DFT results

At the DFT (r2SCAN) level, Ca3La3Mg2As6 [R3] shows a crystallographic density D_x of 4.58 g/cm^3, an energy above the lowest-energy combination of other phases of 128 meV/atom, a crystal binding energy relative to isolated atoms of 4.10 eV per atom and an electronic density of states at the Fermi level N(E_F) of 0.37 per eV per atom. At the hybrid DFT (HSE06) level, PdNaKH₂ [P4/nmm, no. 129] shows an E_f of -0.3 eV per atom. At the r²SCAN+rVV10 level, Hg₂AgBr₅ [Cm, no. 8] shows a net spin moment of 0.0 μ_B/atom. According to r²SCAN with independent particles and HSE06's gap, at long wavelengths, NaAgN₂O₄ [Fdd2, no. 43] (gap: HSE06, wavelength: 589, thickness: 500) has a static refractive index in the independent-particle approximation of 1.72 and a long-wavelength birefringence in the independent-particle approximation of 0.396. According to r²SCAN+U, Mn₂CuF₆ [Cmmm, no. 65] has a mean atomic volume of 15 Å^3/atom. At the hybrid DFT (HSE06) level, Al₅Bi₂Se₈Br₅ [P3m1, no. 156] shows a calculated direct band gap of 1.87 eV. According to PBE0, KCOF3 [Pnma] has a calculated direct band gap of 8.96 eV and a crystallographic density D_x of 2.34 g/cm^3. According to hybrid DFT (HSE06), WTmO₄Cl [P1̄, no. 2] has a crystallographic density D_x of 6.29 g/cm^3 and an energy above the lowest-energy combination of other phases of 13 meV/atom. At the DFT (r2SCAN) level, MoNa₂O₄ [I4̄2d, no. 122] shows a crystallographic density D_x of 2.92 g/cm^3 and a crystal binding energy relative to isolated atoms of 4.93 eV per atom. As measured, MoNa2O4 (cubic, H1_1 type, Fd-3m) has a density of 3.6 g/cm³. According to DFT (r2SCAN), Sc2Fe [P-1] has an E_f of 0.0 eV per atom. At the r²SCAN+U+rVV10 level, Mn7S2Cl10 [P-3m1] (remark: the magnetic order is undecided) shows a magnetic energy difference ΔE = E_other − E_FM (lowest-energy other order) of -19 meV per magnetic atom. According to DFT (r2SCAN), Pd₁₂CoB₆ [R3̄, no. 148] (remark: the magnetic order is undecided) has a largest atomic magnetic moment of 2.09 μ_B, a magnetization of 0.00 T, an abs(P(E_F)) of 0.0 % and a magnetic energy difference ΔE = E_other − E_FM (lowest-energy other order) of -3 meV per magnetic atom. According to DFT (r2SCAN), CrKH₃ [P6₃/mmc, no. 194] has a crystallographic density D_x of 2.06 g/cm^3, an energy above the lowest-energy combination of other phases of 65 meV/atom, a crystal binding energy relative to isolated atoms of 2.42 eV per atom and an electronic density of states at the Fermi level N(E_F) of 0.10 per eV per atom. At the DFT (r2SCAN) level, Sn₂PbO₅ [C2/m, no. 12] shows a mean atomic volume of 14 Å^3/atom. At the r²SCAN+rVV10 level, Rb₃BP₂ [C2/c, no. 15] shows an E_f of -0.5 eV per atom. According to DFT (r2SCAN), Ir₃Si [I4/mcm, no. 140] has a K_0 of 321 GPa. At the r²SCAN+rVV10 level, MoHg₂O₄ [P2/c, no. 13] shows a net spin moment of 0.0 μ_B/atom. At the DFT (r2SCAN) level, BeB₂C₂ [Imm2, no. 44] shows a calculated band gap of 0.9 eV. According to DFT (r2SCAN), Pd₂Na₂O₃ [P1̄, no. 2] has a mean atomic volume of 13 Å^3/atom. At the DFT (r2SCAN) level, MgAg₂O₂ [P4₁2₁2, no. 92] shows a net spin moment of 0.0 μ_B/atom. According to DFT (r2SCAN), BaAuAs [I41md] has an E_f of -1.0 eV per atom. At the optB86b-vdW level, MoSBr [F4̄3m, no. 216] shows a mean atomic volume of 20 Å^3/atom. At the r²SCAN+rVV10 level, Au₂KAsP₂ [C2/c, no. 15] shows a crystallographic density D_x of 7.07 g/cm^3 and a crystal binding energy relative to isolated atoms of 3.41 eV per atom. At the DFT (r2SCAN) level, BaAg₃P₂O₈ [P1̄, no. 2] shows a crystallographic density D_x of 5.64 g/cm^3, an energy above the lowest-energy combination of other phases of 32 meV/atom and a crystal binding energy relative to isolated atoms of 4.73 eV per atom.